| crystal | space group | functional | result |
|---|---|---|---|
| AgAl3As2Te2 | P-4m2 | r²SCAN, harmonic | frequency of the lowest-lying optic mode at the Brillouin-zone centre (r²SCAN, imaginary taken as negative) 34 cm^-1; highest q = 0 phonon frequency from the analytic part of the r2SCAN dynamical matrix 377 cm^-1; lowest r2SCAN phonon frequency at zone-boundary points q = G/2 (negative if imaginary) 23 cm^-1; softest unstable phonon frequency calculated with the r2SCAN functional (negative, or 0 if there is none) 0 cm^-1; max. phonon freq. (r2SCAN) 378 cm^-1; average phonon frequency (r2SCAN) 188 cm^-1 |
| SnGe2Si | P-4m2 | r²SCAN, harmonic | frequency of the lowest-lying optic mode at the Brillouin-zone centre (r²SCAN, imaginary taken as negative) 78 cm^-1; highest q = 0 phonon frequency from the analytic part of the r2SCAN dynamical matrix 379 cm^-1; lowest r2SCAN phonon frequency at zone-boundary points q = G/2 (negative if imaginary) 50 cm^-1; softest unstable phonon frequency calculated with the r2SCAN functional (negative, or 0 if there is none) 0 cm^-1; max. phonon freq. (r2SCAN) 381 cm^-1; average phonon frequency (r2SCAN) 202 cm^-1 |
| Y2Si | Cmcm | r²SCAN, harmonic | frequency of the lowest-lying optic mode at the Brillouin-zone centre (r²SCAN, imaginary taken as negative) 77 cm^-1; highest q = 0 phonon frequency from the analytic part of the r2SCAN dynamical matrix 307 cm^-1; lowest r2SCAN phonon frequency at zone-boundary points q = G/2 (negative if imaginary) 27 cm^-1; softest unstable phonon frequency calculated with the r2SCAN functional (negative, or 0 if there is none) 0 cm^-1; max. phonon freq. (r2SCAN) 321 cm^-1; average phonon frequency (r2SCAN) 160 cm^-1 |
| K2Ti2O5 | C2/m | r²SCAN, harmonic | frequency of the lowest-lying optic mode at the Brillouin-zone centre (r²SCAN, imaginary taken as negative) -6 cm^-1; highest q = 0 phonon frequency from the analytic part of the r2SCAN dynamical matrix 907 cm^-1; lowest r2SCAN phonon frequency at zone-boundary points q = G/2 (negative if imaginary) -15 cm^-1; softest unstable phonon frequency calculated with the r2SCAN functional (negative, or 0 if there is none) -30 cm^-1; max. phonon freq. (r2SCAN) 936 cm^-1 |